First-principles data

Formula & Symmetry & Functional & Remark & Result \\
\hline
CsHBrI & Pm & PET-MAD-S 1.6 (machine-learned potential) & - & VRH shear modulus G 4.52 GPa; Hill-averaged Young's modulus 11.34 GPa; Poisson's ratio (Hill) 0.255; isotropic aggregate V$_{P}$ 2.041 km s⁻¹; shear sound speed (polycrystalline) 1.170 km s⁻¹; elastic Debye temperature θ$_{D}$ 110.6 K \\
CdZnO$_{2}$ & No. 115 & LDA & - & VRH shear modulus G 25.59 GPa; Hill-averaged Young's modulus 72.31 GPa; elastic modulus C$_{11}$ 186.7 GPa; elastic modulus C$_{12}$ 90.22 GPa; elastic modulus C$_{13}$ 132.5 GPa; elastic modulus C$_{33}$ 169.8 GPa \\
ZnPt$_{2}$Si$_{2}$ & No. 12 & MACE-MPA-0 (machine-learned potential) & - & VRH shear modulus G 50.30 GPa; Hill-averaged Young's modulus 135.7 GPa; Poisson's ratio (Hill) 0.349; isotropic aggregate V$_{P}$ 4.558 km s⁻¹; shear sound speed (polycrystalline) 2.197 km s⁻¹; elastic Debye temperature θ$_{D}$ 290.0 K \\
Ca$_{2}$CoO$_{3}$ & No. 71 & HSE06 & - & VRH shear modulus G 79.28 GPa; Hill-averaged Young's modulus 197.6 GPa; maximum spin magnetic moment on a single atom 0.934 Bohr magnetons; Poisson's ratio (Hill) 0.246; isotropic aggregate V$_{P}$ 7.473 km s⁻¹; shear sound speed (polycrystalline) 4.335 km s⁻¹ \\
Cs$_{4}$SeTe & No. 123 & PET-MAD-S 1.6 (machine-learned potential) & - & VRH shear modulus G 3.91 GPa; Hill-averaged Young's modulus 10.57 GPa; elastic modulus C$_{11}$ 20.17 GPa; elastic modulus C$_{12}$ 8.10 GPa; elastic modulus C$_{13}$ 7.24 GPa; elastic modulus C$_{33}$ 19.96 GPa \\
Pd$_{5}$AuIn$_{2}$ & No. 139 & PBEsol & - & VRH shear modulus G 53.41 GPa; Hill-averaged Young's modulus 145.0 GPa; elastic modulus C$_{11}$ 245.0 GPa; elastic modulus C$_{12}$ 108.5 GPa; elastic modulus C$_{13}$ 153.2 GPa; elastic modulus C$_{33}$ 207.3 GPa \\
Pb$_{2}$SnSe$_{3}$ & No. 164 & PBEsol & - & VRH shear modulus G 30.96 GPa; Hill-averaged Young's modulus 77.97 GPa; elastic modulus C$_{11}$ 93.30 GPa; elastic modulus C$_{12}$ 26.36 GPa; elastic modulus C$_{13}$ 42.04 GPa; elastic modulus C$_{33}$ 78.24 GPa \\
FrRbKH$_{3}$ & No. 12 & PET-MAD-S 1.6 (machine-learned potential) & - & VRH shear modulus G 9.45 GPa; Hill-averaged Young's modulus 23.11 GPa; highest Gamma-point phonon wavenumber of the calculated cell 725.8 cm^-1; mixing enthalpy with respect to P$\bar{3}$m1 FrK$_{2}$H$_{3}$ and P$\bar{3}$m1 FrRb$_{2}$H$_{3}$ 1.496 meV per atom; Poisson's ratio (Hill) 0.223; isotropic aggregate V$_{P}$ 2.771 km s⁻¹ \\
NaBTiO$_{4}$ & No. 82 & MACE-MPA-0 (machine-learned potential) & - & VRH shear modulus G 33.67 GPa; Hill-averaged Young's modulus 83.89 GPa; elastic modulus C$_{11}$ 110.5 GPa; elastic modulus C$_{12}$ 18.62 GPa; elastic modulus C$_{13}$ 34.88 GPa; elastic modulus C$_{33}$ 97.64 GPa \\
Cd$_{2}$HgZnS$_{4}$ & No. 8 & Stillinger-Weber (force field) & - & VRH shear modulus G 30.97 GPa; Hill-averaged Young's modulus 80.19 GPa; Poisson's ratio (Hill) 0.294; isotropic aggregate V$_{P}$ 4.417 km s⁻¹; shear sound speed (polycrystalline) 2.384 km s⁻¹; elastic Debye temperature θ$_{D}$ 276.3 K \\
BaSrIrNiO$_{6}$ & No. 216 & MACE-MPA-0 (machine-learned potential) & - & VRH shear modulus G 61.34 GPa; Hill-averaged Young's modulus 158.8 GPa; highest Gamma-point phonon wavenumber of the calculated cell 717.5 cm^-1; Poisson's ratio (Hill) 0.295; isotropic aggregate V$_{P}$ 5.407 km s⁻¹; shear sound speed (polycrystalline) 2.917 km s⁻¹ \\
Al$_{2}$Ga$_{2}$TeSe$_{2}$S & No. 6 & LDA & - & VRH shear modulus G 17.27 GPa; Hill-averaged Young's modulus 43.28 GPa; highest Gamma-point phonon wavenumber of the calculated cell 406.9 cm^-1; Poisson's ratio (Hill) 0.253 \\
ScPtPdZn & No. 119 & MACE-MPA-0 (machine-learned potential) & - & VRH shear modulus G 51.21 GPa; Hill-averaged Young's modulus 137.1 GPa; elastic modulus C$_{11}$ 184.6 GPa; elastic modulus C$_{12}$ 99.46 GPa; elastic modulus C$_{13}$ 130.1 GPa; elastic modulus C$_{33}$ 204.5 GPa \\
BeHgS$_{2}$ & No. 160 & PET-OMAD-S (machine-learned potential) & - & VRH shear modulus G 28.98 GPa; Hill-averaged Young's modulus 76.29 GPa; Poisson's ratio (Hill) 0.316; isotropic aggregate V$_{P}$ 4.260 km s⁻¹; shear sound speed (polycrystalline) 2.208 km s⁻¹; elastic Debye temperature θ$_{D}$ 275.2 K \\
PbGe$_{8}$Si$_{3}$ & No. 156 & GFN1-xTB (tight binding) & - & VRH shear modulus G 23.33 GPa; Hill-averaged Young's modulus 62.47 GPa; elastic modulus C$_{11}$ 95.29 GPa; elastic modulus C$_{12}$ 50.70 GPa; elastic modulus C$_{13}$ 43.77 GPa; elastic modulus C$_{33}$ 114.8 GPa \\
W2TaVC2 & Cm & PET-OMat-S (machine-learned potential) & - & VRH shear modulus G 55.17 GPa; Hill-averaged Young's modulus 154.4 GPa; Poisson's ratio (Hill) 0.399; isotropic aggregate V$_{P}$ 4.902 km s⁻¹; shear sound speed (polycrystalline) 2.010 km s⁻¹; elastic Debye temperature θ$_{D}$ 290.8 K \\
TaRh$_{2}$Al & No. 123 & PET-OMAD-S (machine-learned potential) & - & VRH shear modulus G 102.6 GPa; Hill-averaged Young's modulus 265.5 GPa; elastic modulus C$_{11}$ 365.5 GPa; elastic modulus C$_{12}$ 119.9 GPa; elastic modulus C$_{13}$ 159.8 GPa; elastic modulus C$_{33}$ 319.6 GPa \\
PtSi$_{2}$ & No. 225 & PET-OMAD-S (machine-learned potential) & - & VRH shear modulus G 23.60 GPa; Hill-averaged Young's modulus 67.28 GPa; elastic modulus C$_{11}$ 175.5 GPa; elastic modulus C$_{12}$ 137.3 GPa; elastic modulus C$_{44}$ 27.17 GPa; highest Gamma-point phonon wavenumber of the calculated cell 379.3 cm^-1 \\
In2AlGaS2Se2 & Pm & PET-MAD-S 1.6+D3(BJ) (machine-learned potential) & - & VRH shear modulus G 17.72 GPa; Hill-averaged Young's modulus 45.27 GPa; highest Gamma-point phonon wavenumber of the calculated cell 390.2 cm^-1; mixing enthalpy with respect to Pm InGaSSe and Pm InAlSSe 6.782 meV per atom; Poisson's ratio (Hill) 0.277 \\
Ba2Ca2Ag4AsP3 & Cm & PET-MAD-S 1.6 (machine-learned potential) & - & VRH shear modulus G 33.85 GPa; Hill-averaged Young's modulus 84.85 GPa; highest Gamma-point phonon wavenumber of the calculated cell 268.8 cm^-1; mixing enthalpy with respect to P$\bar{3}$m1 BaCaAg$_{2}$As$_{2}$ and P$\bar{3}$m1 BaCaAg$_{2}$P$_{2}$ 2.037 meV per atom; Poisson's ratio (Hill) 0.253; isotropic aggregate V$_{P}$ 4.292 km s⁻¹ \\
ReFePd & P3m1 & PET-OMat-S (machine-learned potential) & not the ground state & VRH shear modulus G 108.0 GPa; Hill-averaged Young's modulus 271.7 GPa; elastic modulus C$_{11}$ 337.0 GPa; elastic modulus C$_{12}$ 95.24 GPa; elastic modulus C$_{13}$ 101.3 GPa; elastic modulus C$_{33}$ 418.1 GPa \\
Li$_{2}$BeSnTe$_{4}$ & No. 82 & MACE-MPA-0 (machine-learned potential) & - & VRH shear modulus G 13.72 GPa; Hill-averaged Young's modulus 35.60 GPa; elastic modulus C$_{11}$ 38.16 GPa; elastic modulus C$_{12}$ 21.43 GPa; elastic modulus C$_{13}$ 25.55 GPa; elastic modulus C$_{33}$ 45.34 GPa \\
Zr$_{4}$ZnSn & No. 97 & PET-OMat-S (machine-learned potential) & - & VRH shear modulus G 48.10 GPa; Hill-averaged Young's modulus 124.4 GPa; elastic modulus C$_{11}$ 150.8 GPa; elastic modulus C$_{12}$ 63.54 GPa; elastic modulus C$_{13}$ 80.03 GPa; elastic modulus C$_{33}$ 154.0 GPa \\
GaAsO$_{4}$ & No. 82 & PBEsol & - & VRH shear modulus G 14.16 GPa; Hill-averaged Young's modulus 35.46 GPa; elastic modulus C$_{11}$ 50.22 GPa; elastic modulus C$_{12}$ -1.92 GPa; elastic modulus C$_{13}$ 20.55 GPa \\
KRbCaZn$_{2}$Se$_{4}$ & No. 8 & PBEsol & - & VRH shear modulus G 16.44 GPa; Hill-averaged Young's modulus 41.17 GPa; Poisson's ratio (Hill) 0.252; isotropic aggregate V$_{P}$ 3.423 km s⁻¹; shear sound speed (polycrystalline) 1.970 km s⁻¹ \\
KBa$_{2}$SbO & No. 123 & MACE-MPA-0 (machine-learned potential) & - & VRH shear modulus G 24.27 GPa; Hill-averaged Young's modulus 61.23 GPa; elastic modulus C$_{11}$ 77.82 GPa; elastic modulus C$_{12}$ 30.50 GPa; elastic modulus C$_{13}$ 22.72 GPa; elastic modulus C$_{33}$ 78.12 GPa \\
Cs$_{2}$LiRhBr$_{6}$ & No. 164 & PET-OMAD-S (machine-learned potential) & - & VRH shear modulus G 5.38 GPa; Hill-averaged Young's modulus 13.92 GPa; elastic modulus C$_{11}$ 26.48 GPa; elastic modulus C$_{12}$ 8.04 GPa; elastic modulus C$_{13}$ 2.23 GPa; elastic modulus C$_{33}$ 24.52 GPa \\
Cd$_{2}$SiTe$_{4}$ & No. 121 & PET-MAD-S 1.6+D3(BJ) (machine-learned potential) & - & VRH shear modulus G 11.47 GPa; Hill-averaged Young's modulus 30.20 GPa; elastic modulus C$_{11}$ 41.14 GPa; elastic modulus C$_{12}$ 14.63 GPa; elastic modulus C$_{13}$ 25.09 GPa; elastic modulus C$_{33}$ 34.97 GPa \\
BaPtTeO6 & P312 & PET-OMat-S (machine-learned potential) & - & VRH shear modulus G 38.70 GPa; Hill-averaged Young's modulus 101.8 GPa; elastic modulus C$_{11}$ 176.4 GPa; elastic modulus C$_{12}$ 88.82 GPa; elastic modulus C$_{13}$ 52.66 GPa; elastic modulus C$_{33}$ 115.8 GPa \\
ZrTiGeS$_{6}$ & No. 156 & rVV10 & - & VRH shear modulus G 24.15 GPa; Hill-averaged Young's modulus 60.45 GPa; elastic modulus C$_{11}$ 131.6 GPa; elastic modulus C$_{12}$ 35.18 GPa; elastic modulus C$_{13}$ 13.28 GPa; elastic modulus C$_{33}$ 41.67 GPa \\
Ge$_{3}$Se$_{4}$O$_{2}$ & No. 1 & SevenNet-0 (machine-learned potential) & - & VRH shear modulus G 12.23 GPa; Hill-averaged Young's modulus 31.44 GPa; highest Gamma-point phonon wavenumber of the calculated cell 695.3 cm^-1; mixing enthalpy with respect to P3121 GeO$_{2}$ and P3121 GeSe$_{2}$ 95.17 meV per atom; Poisson's ratio (Hill) 0.285; isotropic aggregate V$_{P}$ 3.107 km s⁻¹ \\
Ir$_{2}$TiAl$_{4}$ & No. 166 & PET-OMAD-S (machine-learned potential) & - & VRH shear modulus G 54.66 GPa; Hill-averaged Young's modulus 147.4 GPa; elastic modulus C$_{11}$ 267.1 GPa; elastic modulus C$_{12}$ 147.8 GPa; elastic modulus C$_{13}$ 87.74 GPa; elastic modulus C$_{33}$ 277.0 GPa \\